Simulation summary

## ReIr₃ in P6₃/mmc
r²SCAN results
L* value: 81
CIE a*: 0.00
CIELAB b*: -4
colour coordinate C* (CIELAB): 4